Simulation summary

| crystal | symmetry | case | functional | remark | result | experiment |
|---|---|---|---|---|---|---|
| AgRhS2 | R3m | - | HSE06 with spin-orbit coupling where it matters, averaged at 300 K, over all directions | - | average effective mass of holes with the HSE06 hybrid functional 0.90 m0 | - |
| Bi7Ta3O18 | C2/m | (010)-oriented surface | DFT-r2SCAN | - | surface energy per unit area 0.74 J/m² | - |
| SrCaTi2Ge2O10 | P21 | - | DFT-r2SCAN | - | V/N 12.4 Å^3/atom | - |
| Bi2GeTe4 | R-3m | - | rev-vdW-DF2 | - | magnetic moment per atom 0.00 Bohr magnetons per atom | - |
| Ba2AmTiO6 | P4/mmm | - | DFT-HSE06 | - | calculated bandgap energy 2.48 eV | - |
| Mg2NbN3 | C2/c | - | G0W0 from r²SCAN | - | onset energy of fast electron-initiated impact ionization (G0W0) 7.14 eV; calculated E_g (G0W0, as used in the ionization rates) 2.65 eV; onset energy of fast impact ionization for holes (G0W0) 5.0 eV; one-shot GW lifetime of electrons 15 eV above the bottom of the conduction band 0.80 fs | - |
| TaSbO5 | Cc | - | r²SCAN+rVV10 | - | shear modulus G 87 GPa; tensile modulus 219 GPa | - |
| GdHIF | R-3m | - | DFT-r2SCAN | - | V/N 19.7 Å^3/atom | - |
| SrPd4As2 | P42/mnm | - | DFT-r2SCAN | - | formation energy per atom -0.70 eV per atom | - |
| Li2ZnSiO4 | Pmn21 | - | DFT-r2SCAN | - | high-frequency relative permittivity 2.86; frequency of the lowest-lying optic mode at the zone centre 112 cm-1; max. Gamma-point phonon frequency (incl. LO/TO splitting) 993 cm-1; average frequency of the IR-active modes 353 cm-1 | - |
| Sr2Al2SiO7 | P21 | - | DFT-r2SCAN | - | calculated minimum direct energy gap 5.14 eV | Sr2Al2SiO7 (tetragonal, P-421m): optical gap 5.72 eV (powder, host absorption edge, undoped, diffuse reflectance) |
| Zr3Ag4 | I4/mmm | - | DFT-r2SCAN | the magnetic order is undecided | largest site-resolved magnetic moment 0.32 μB; μ_0M 0.00 T; abs((N_↑ − N_↓)/(N_↑ + N_↓)) at E_F 0.00 %; energy change from FM to the most stable non-FM ordering -1 meV per magnetic atom | - |